First-principles data

clean β-Si₃N₄(0001) slab, surface Si atom (bonded to 3 N, and to C of the adsorbate; 0.3 Å below the adsorbate-free surface's top heavy atom) beside intact adsorbed hexafluoroacetylacetone (enol), coverage 0.67 per nm² by r2SCAN ΔSCF on r2SCAN+rVV10 geometries (remark: its lab check passed, but had no case like this; the surface is metastable, as it has a lower form; at best metastable, as a reacted form is lower) -> core-level Si 2p3/2 binding energy (from the vacuum level of the adsorbate-free surface, calibrated to one measured line) 107.44 eV, core-level Si 2p3/2 binding-energy shift (relative to the substrate's own line) 0.63 eV, initial-state part of the Si 2p3/2 shift (relative to the substrate's own line) 0.66 eV, final-state (screening) part of the Si 2p3/2 shift (relative to the substrate's own line) -0.03 eV
Si(100)-(2×1), with one OH and one H on each dimer, and every OH on the same side of the row, Si atom (in C4H12NSi; bonded to 2 H and N, and to O of the surface) of the adsorbed product of the step O-H* + SiH2(NEt2)2 → O-SiH2(NEt2)* + HNEt2, coverage 0.85 per nm² by r2SCAN ΔSCF on r2SCAN+rVV10 geometries (remark: its lab check passed, but had no case like this; the surface is metastable, as it has a lower form; the product may have lower forms) -> core-level Si 2p3/2 binding energy (from the vacuum level of the adsorbate-free surface, calibrated to one measured line) 106.11 eV, core-level Si 2p3/2 binding-energy shift (relative to the substrate's own line) 2.54 eV, initial-state part of the Si 2p3/2 shift (relative to the substrate's own line) 0.76 eV, final-state (screening) part of the Si 2p3/2 shift (relative to the substrate's own line) 1.78 eV
AlN(10-10), with one OH on each top Al and one H on each top N, Si atom (in SiH3; bonded to 3 H, and to O of the surface) of the adsorbed product of the step O-H* + SiH3(NiPr2) → O-SiH3* + HNiPr2, coverage 1.08 per nm² by PBEsol ΔSCF on r2SCAN+rVV10 geometries (remark: its lab check passed, but had no case like this; the surface is metastable, as it has a lower form; the product may have lower forms) -> core-level Si 2p3/2 binding energy (from the vacuum level of the adsorbate-free surface, calibrated to one measured line) 106.01 eV
clean NiSi(010) (Pnma setting, b the shortest axis), surface Si atom (bonded to 4 Ni and Si, and to N of the adsorbate; 0.1 Å above the adsorbate-free surface's top heavy atom; one of 2 alike) beside intact adsorbed ZrCp(NMe2)3, coverage 0.44 per nm² by r2SCAN ΔSCF on r2SCAN+rVV10 geometries (remark: its lab check passed, but had no case like this; the thin slab distorts; the surface is metastable, as it has a lower form; partly dissociated, with a bond stretched by over 18%) -> core-level Si 2p3/2 binding energy (from the Fermi level, calibrated to one measured line) 99.72 eV, core-level Si 2p3/2 binding-energy shift (relative to the substrate's own line) 0.15 eV, initial-state part of the Si 2p3/2 shift (relative to the substrate's own line) 0.05 eV, final-state (screening) part of the Si 2p3/2 shift (relative to the substrate's own line) 0.10 eV
bare (001) surface of C54-TiSi₂, surface Si atom (bonded to 2 Si and 4 Ti, and to C of the adsorbate; 0.1 Å above the adsorbate-free surface's top heavy atom; one of 2 alike) beside intact adsorbed C2H2, coverage 0.64 per nm² by PBEsol ΔSCF on r2SCAN+rVV10 geometries (remark: its lab check passed, but had no case like this; the thin slab distorts; the surface is metastable, as it has a lower form) -> core-level Si 2p3/2 binding energy (from the Fermi level, calibrated to one measured line) 99.28 eV, core-level Si 2p3/2 binding-energy shift (relative to the substrate's own line) 0.12 eV
dried amorphous SiO₂ substrate with exposed, strained silicon sites and 1.4 × 10¹⁴ free OH groups per cm², surface Si atom (bonded to 4 O, and to Mo of the adsorbate; 1.4 Å below the adsorbate-free surface's top heavy atom) beside intact adsorbed Mo(C6H6)2, coverage 0.69 per nm² by HSE06 ΔSCF on r2SCAN+rVV10 geometries (remark: its lab check passed, but had no case like this; one small patch, and a learned potential made the glass; the surface is metastable, as it has a lower form) -> core-level Si 2p3/2 binding energy (from the vacuum level of the adsorbate-free surface, calibrated to one measured line) 108.26 eV, core-level Si 2p3/2 binding-energy shift (relative to the substrate's own line) -0.59 eV